DFT results

PBEsol predicts that the (101) surface of Ta4GeSi (P4/mcc, tetragonal) (7.9 Å thick layer) has a calculated band gap Eg of 0.00 eV.

r2SCAN gives the (11-20) surface of In2Al3P5 (R3m, rhombohedral) (8.0 Å thick layer) a CBM depth below vacuum of 4.14 eV.

r2SCAN predicts that a chlorine atom occupying an oxygen lattice site (6-fold site) in Ba2Lu2O5 (P4/mmm, tetragonal) (1 of 20 replaced) has a lattice parameter a of 4.330 Å, a unit-cell parameter c of 8.491 Å, a mean distance between the dopant and its 2 nearest neighbours of 2.491 Å and a change in cell volume per atom of 3.024 %.

HSE06 gives a sulfur atom occupying a tellurium lattice site (site 4 of 5) in Ti3Te5 (P-1, triclinic) (1 of 20 replaced) (remark: doubtful: this method may have relaxed the cell to another structure than the given one) a near-Fermi-level density of states (DOS, window half-width ≈ 0.4 eV) of 0.387 states/eV per atom.

HSE06 predicts that the (11-20) surface of Zr6Ti12O (R-3m, rhombohedral) (9.0 Å thick layer) has a calculated band gap Eg of 0.00 eV.

PET-OMat-S (machine-learned potential) gives the (010) surface of Pb2Sn2SeTe3 (C2/m, monoclinic) (4.4 Å thick layer) a surface energy γ of 0.14 J m-2.

WC gives a neutral gallium antisite on the arsenic site in Ba2GaAsP (Pmmn, orthorhombic) (30 atoms per supercell) a near-Fermi-level density of states (DOS, window half-width ≈ 0.4 eV) of 0.384 states/eV per atom.

HSE06 predicts that a free-standing 2D crystal of germanium monoxide (Pmn21, orthorhombic) (2 layers thick) has a calculated minimum vertical band gap of 3.174 eV.